First-principles data

Q: What does optB88-vdW//r²SCAN+rVV10 give for the reaction Ru(EtCp)2 → C14H17Ru* + H* (by C-H scission; Ru(EtCp)2 = bis(ethylcyclopentadienyl)ruthenium) on bare NiSi(010), in the setting Pnma, whose b is the shortest axis (1.13 nm² cell) (remark: r2SCAN+rVV10 missed its lab check on barriers; a higher saddle may lie on the way; crowded by its periodic images; the slab has a lower form)?
A: The transition-state energy (relative to the separated reactants) is -0.97 eV.

Task: estimate the transition-state theory on r²SCAN+rVV10 result for H2 adsorbed on a full inhibitor layer of acetylacetone (enol) (bound by Hacac → C5H7O2* + H*; 2.6 per nm²) on bare TiSi2(001) in the C54 phase (1.57 nm² supercell, gas pressure 10 Pa) (remark: this method missed its lab check on layers' densities and losses; the slab has a lower form).
Answer: log10 of the equilibrium fractional coverage by the intact molecule, ignoring reactions (250 °C) -7.0

Task: estimate the r²SCAN+rVV10 result for the reaction [C4H9S]* + TiBr4 → Br* + [C4H9S]TiBr3 at a full inhibitor layer of butanethiol (bound by BuSH → C4H9S* + ½ H2; 5.7 per nm²) on clean ruthenium (0001) surface (surface cell area 1.57 nm²) (remark: not checked against measurements).
Answer: reaction energy (from the separated reactants to the separated products) 1.48 eV

Task: estimate the optB88-vdW//r²SCAN+rVV10 result for the reaction Si-H* + Hf(NEtMe)4 → Si-NEtMe* + HfH(NEtMe)3 (Hf(NEtMe)4 = tetrakis(ethylmethylamido)hafnium) on H/4H-SiC(0001) (one H on every first-layer Si) (surface cell area 1.56 nm²) (remark: not checked against measurements; on the hexagonally stacked one of this polytype's two terraces).
Answer: reaction energy (from the separated reactants to the separated products) 0.85 eV

Q: What does transition-state theory on rev-vdW-DF2//r²SCAN+rVV10 give for H2 adsorbed on Cu2O(100) with 5.6 bridging OH per nm² (a model of copper's native oxide), carrying the product of O-H* + RuCpEt(CO)2 → O-RuEt(CO)2* + CpH (1.43 nm² supercell, gas pressure 10 Pa) (remark: not checked against measurements; the precursor's own reaction is doubtful)?
A: The log10 of the equilibrium fractional coverage by the intact molecule, ignoring reactions (250 °C) is -7.8.

Task: estimate the transition-state theory on rev-vdW-DF2//r²SCAN+rVV10 result for the reaction Ru(acac)3 → Ru(acac)2* + acac* (Ru(acac)3 = tris(acetylacetonato)ruthenium) on amorphous HfO2 surface bearing 6.7 OH groups per nm² (2.39 nm² supercell, gas pressure 10 Pa) (remark: this method missed its lab check on sticking probabilities; a higher saddle may lie on the way; a lower path may exist; one patch of a glass that a learned potential made; the product can fall back, so it assumes a further step that takes 1 s; the saddle covers only part of the step; with estimated vibrations).
Answer: log10 of the net rate per site in s⁻¹, ignoring competing reactions (150 °C) -13.6, log10 of the net rate per site in s⁻¹, ignoring competing reactions (250 °C) -13.6, log10 of the net rate per site in s⁻¹, ignoring competing reactions (350 °C) -14.2 and log10 of the net rate per site in s⁻¹, ignoring competing reactions (450 °C) -14.6

Task: estimate the r²SCAN+rVV10 result for the reaction HfCl4 → HfCl3* + Cl* at a full inhibitor layer of (dimethylamino)trimethylsilane (bound by SiMe3(NMe2) → SiC5H14N* + ½ H2; 1.9 per nm²), less one molecule per cell, on bare cubic TaN(100), distorted (1.54 nm² cell) (remark: not checked against measurements; its electronic state is in doubt; the ideal slab's distortion is peculiar to this cell).
Answer: transition-state energy (relative to the separated reactants) -2.77 eV, activation barrier (from the adsorbed state) 0.50 eV and reaction energy (from the separated reactants to the adsorbed products) -3.22 eV

Q: What does r²SCAN+rVV10 give for tetrakis(dimethylamido)hafnium adsorbed on a full inhibitor layer of (dimethylamino)trimethylsilane (bound by SiMe3(NMe2) → SiC5H14N* + H*; 2.7 per nm²), less one molecule per cell, on clean CoSi2(111) surface with Si-Co-Si trilayer termination (surface cell area 1.10 nm²) (remark: not checked against measurements)?
A: The molecular adsorption energy (negative if bound) is -1.17 eV.

Task: estimate the rev-vdW-DF2//r²SCAN+rVV10 result for the reaction [C6H6N]* + Ru(tmm)(CO)3 → [C6H6N]Ru(tmm)(CO)2* + CO (Ru(tmm)(CO)3 = tricarbonyl(trimethylenemethane)ruthenium) at a full inhibitor layer of aniline (bound by aniline + OH* → C6H6N* + H2O; 3.6 per nm²), less one molecule per cell, on native oxide of Co metal (wurtzite CoO(0001) model, 5.7 bridging OH groups per nm²) (surface cell area 1.40 nm²) (remark: not checked against measurements; other bonds change too; this method nearly closes the oxide's gap).
Answer: reaction energy (from the separated reactants to the separated products) 1.98 eV

Task: estimate the transition-state theory on r²SCAN+rVV10 result for the reaction LaCp3 → C15H14La* + H* (by C-H scission, on the surface's metal atoms; LaCp3 = tris(cyclopentadienyl)lanthanum) at a full inhibitor layer of aniline (bound by aniline → C6H6N* + ½ H2; 4.5 per nm²) on clean TiN (100) facet (1.78 nm² supercell, gas pressure 10 Pa) (remark: not checked against measurements; other bonds change too; with estimated vibrations).
Answer: log10 of the reverse rate constant in s⁻¹ (250 °C) 12.9 and log10 of the reaction probability per collision (250 °C) -24.8

Q: What does transition-state theory on ωB97M-V//r²SCAN+rVV10 give for H2 adsorbed on β-Si3N4(0001) with 6.0 OH and 6.0 NH per nm², carrying the product of O-H* + RuCpEt(CO)2 → O-Ru(C5H5)(CO)2* + C2H6 (surface cell area 1.50 nm²) (remark: not checked against measurements; the slab has a lower form)?
A: The Arrhenius activation energy of molecular desorption (250 °C) is 0.01 eV, the log10 of the rate constant of molecular desorption in s⁻¹ (150 °C) is 12.7, the log10 of the rate constant of molecular desorption in s⁻¹ (250 °C) is 12.8, the log10 of the rate constant of molecular desorption in s⁻¹ (350 °C) is 12.8 and the log10 of the rate constant of molecular desorption in s⁻¹ (450 °C) is 12.8.

Q: What does r²SCAN+rVV10 give for the reaction O-H* + ZnEt2 → O-ZnEt* + C2H6 (ZnEt2 = diethylzinc) at a full inhibitor layer of aniline (bound by aniline + OH* → C6H6N* + H2O; 4.5 per nm²) on amorphous Al2O3 surface bearing 7.2 OH groups per nm² (surface cell area 1.11 nm²) (remark: one patch of a glass that a learned potential made; the slab has a lower form)?
A: The Bader charge of the reacting H atom at the transition state is 0.42 e, the Bader charge of the reacting Zn atom at the transition state is 0.90 e and the Bader charge of the reacting C atom at the transition state is -0.43 e.

Q: What does transition-state theory on r²SCAN+rVV10 give for the reaction MoH2(C5H5)* + H2 → MoH3* + CpH on AlN(0001), with NH2 on three in four of the top Al atoms and NH3 on the rest, carrying the product of N-H* + MoCp2H2 → N-MoH2(C5H5)* + CpH (1.00 nm² cell, gas at 10 Pa) (remark: not checked against measurements; the polar slab has an unscreened field; the precursor's own reaction is doubtful)?
A: The Arrhenius activation energy of desorption of the gaseous product (250 °C) is 2.17 eV, the log10 of the prefactor of desorption of the gaseous product in s⁻¹ (250 °C) is 19.2 and the log10 of the rate constant of desorption of the gaseous product in s⁻¹ (250 °C) is -1.7.

Task: estimate the r²SCAN+rVV10 result for the reaction Ge-H* + MoO2Cl2 → Ge-(MoO2Cl2·H)* on Si0.5Ge0.5(100) whose mixed Si-Ge dimers bear OH on Si and H on Ge, on alternating sides of the row (surface cell area 1.22 nm²) (remark: this method missed its lab check on barriers; one random arrangement of the alloy).
Answer: transition-state energy (relative to the separated reactants) -0.16 eV

Q: What does rev-vdW-DF2//r²SCAN+rVV10 give for the reaction MoCp2H2 → MoH(C5H5)2* + H* (MoCp2H2 = bis(cyclopentadienyl)dihydridomolybdenum) at a full inhibitor layer of aniline (bound by aniline → C6H6N* + ½ H2; 2.7 per nm²), less one molecule per cell, on bare W(110) (1.48 nm² cell) (remark: not checked against measurements; from a constrained structure, not a true saddle)?
A: The transition-state energy (relative to the separated reactants) is -1.18 eV, the activation barrier (from the adsorbed state) is 0.31 eV and the shift of the transition-state energy by the inhibitor (inhibited less uninhibited surface, each at its best site) is 3.30 eV.

Task: estimate the transition-state theory on optB88-vdW//r²SCAN+rVV10 (no better than guessing on published processes) result for the initial uptake of bis(ethylbenzene)molybdenum with no inhibitor on bare Mo(110) vs. amorphous Al2O3 with 7.2 F per nm² (precursor pressure at the surface 10 Pa) (remark: r2SCAN+rVV10 missed its lab check on sticking probabilities; first steps on ideal surfaces, not a film's selectivity; one patch of a glass that a learned potential made; the slab has a lower form; this approach missed its lab check on selectivity; uptake on Mo(110) may be too high; uptake on fluorinated Al2O3 is rough).
Answer: log10 of the uptake rate on Mo(110) over that on fluorinated Al2O3 (250 °C) 12.6 and log10 of the uptake rate on Mo(110) over that on fluorinated Al2O3 (350 °C) 10.9

Q: What does r²SCAN+rVV10 give for the reaction Ru(chd)(CO)3 → Ru(chd)(CO)2* + CO* (Ru(chd)(CO)3 = tricarbonyl(1,3-cyclohexadiene)ruthenium) at a full inhibitor layer of acetylacetone (enol) (bound by Hacac → C5H7O2* + ½ H2; 2.7 per nm²) on clean copper (111) surface (surface cell area 1.48 nm²) (remark: an unconfirmed saddle; the inhibitors move aside, over an unknown barrier)?
A: The Bader charge of the reacting Ru atom at the transition state is 0.69 e and the Bader charge of the reacting C atom at the transition state is 0.56 e.

Task: estimate the HSE06-D3(BJ)//r²SCAN+rVV10 result for the reaction O-H* + Co(iPr-amd)2 → O-Co(iPr-amd)* + HiPr-amd (Co(iPr-amd)2 = bis(N,N'-diisopropylacetamidinato)cobalt) on methylated amorphous SiO2 with 2.8 × 10¹⁴ Si-CH3/cm² and 1.4 × 10¹⁴ OH/cm² (SiOCH model) (surface cell area 1.45 nm²) (remark: not checked against measurements; one patch of a glass that a learned potential made; the slab may have a lower form).
Answer: reaction energy (from the separated reactants to the adsorbed products) -1.77 eV, reaction energy (from the separated reactants to the separated products) -0.50 eV and desorption energy of the gaseous product 1.27 eV

Q: What does transition-state theory on r²SCAN+rVV10 give for the reaction MoCl5 → MoCl4(Cl)* + Cl* (in which the surface's Si-Cl bond parts, with what it took from the surface in brackets) on Cl-terminated Si(100)-(2×1), one Cl per surface dimer atom (1.18 nm² supercell, gas pressure 10 Pa) (remark: this method missed its lab check on sticking probabilities; the product can fall back, so it assumes a further step that takes 1 s)?
A: The log10 of the net rate per site in s⁻¹, ignoring competing reactions (150 °C) is -9.6, the log10 of the net rate per site in s⁻¹, ignoring competing reactions (250 °C) is -10.2, the log10 of the net rate per site in s⁻¹, ignoring competing reactions (350 °C) is -10.6 and the log10 of the net rate per site in s⁻¹, ignoring competing reactions (450 °C) is -10.9.

Task: estimate the transition-state theory on optB88-vdW//r²SCAN+rVV10 (no better than guessing on published processes) result for the initial uptake of Si(NCO)4 with no inhibitor on bare Cu(111) against SiOCH (modelled by methylated amorphous SiO2 with 2.8 Si-CH3 and 1.4 OH per nm²) (precursor pressure at the surface 10 Pa) (remark: r2SCAN+rVV10 missed its lab check on sticking probabilities; first steps on ideal surfaces, not a film's selectivity; one patch of a glass that a learned potential made; the limits are for a further step that takes 1 s or no time; the slab may have a lower form; this approach missed its lab check on selectivity; uptake on Cu(111) may be too high).
Answer: lower limit of log10 of the uptake rate on Cu(111) over that on SiOCH (250 °C) -3.0, lower limit of log10 of the uptake rate on Cu(111) over that on SiOCH (350 °C) -4.3, upper limit of log10 of the uptake rate on Cu(111) over that on SiOCH (250 °C) -0.5 and upper limit of log10 of the uptake rate on Cu(111) over that on SiOCH (350 °C) -0.3

Task: estimate the ωB97M-V//r²SCAN+rVV10 result for the reaction Ge-H* + Si2H6 → Ge-SiH2(SiH3)* + H2 on Ge(100)-(2×1), with one H on each dimer atom (1.28 nm² cell) (remark: r2SCAN+rVV10 missed its lab check on barriers; other bonds change too).
Answer: activation barrier (from the adsorbed state) 2.29 eV and transition-state energy (relative to the separated reactants) 1.78 eV

Task: estimate the rev-vdW-DF2//r²SCAN+rVV10 result for MoCl5 adsorbed on a full inhibitor layer of (dimethylamino)trimethylsilane (bound by SiMe3(NMe2) → SiC4H12N* + CH3*; 1.1 per nm²) on bare WC(0001), ending in W (0.88 nm² cell) (remark: not checked against measurements).
Answer: molecular adsorption energy (negative if bound) -3.60 eV

Task: estimate the transition-state theory on rev-vdW-DF2//r²SCAN+rVV10 result for the reaction C6H15O3Si* + H2 → Si(nPr)(OMe)3 + H* at a full inhibitor layer of trimethoxy(propyl)silane (bound by Si(nPr)(OMe)3 → SiC6H15O3* + ½ H2; 1.8 per nm²) on clean platinum (111) surface (1.67 nm² supercell, gas pressure 10 Pa) (remark: r2SCAN+rVV10 missed its lab check on layers' densities and losses; the loss may only thin the layer; the saddle may be that of another motion).
Answer: log10 of the net rate per site in s⁻¹, ignoring competing reactions (150 °C) 0.3, log10 of the net rate per site in s⁻¹, ignoring competing reactions (250 °C) 0.9, log10 of the net rate per site in s⁻¹, ignoring competing reactions (350 °C) 1.3 and log10 of the net rate per site in s⁻¹, ignoring competing reactions (450 °C) 1.6

Task: estimate the transition-state theory on rev-vdW-DF2//r²SCAN+rVV10 result for the reaction HfCl4 → HfCl3* + Cl* at a full inhibitor layer of (dimethylamino)trimethylsilane (bound by SiMe3(NMe2) → SiC5H14N* + ½ H2; 2.0 per nm²) on clean rhodium (111) surface (0.99 nm² supercell, gas pressure 10 Pa) (remark: not checked against measurements; from a constrained structure, not a true saddle; its electronic state is in doubt; r2SCAN+rVV10's magnetism here may be an artefact; the inhibitors move aside, over an unknown barrier; the product can fall back, so it assumes a further step that takes 1 s; the rate leaves out the wait in a deeper state, so may be far too fast; the top may be a constrained point on the way into the layer; with estimated vibrations).
Answer: log10 of the net rate per site in s⁻¹, ignoring competing reactions (150 °C) -2.2, log10 of the net rate per site in s⁻¹, ignoring competing reactions (250 °C) -2.4 and log10 of the net rate per site in s⁻¹, ignoring competing reactions (350 °C) -4.0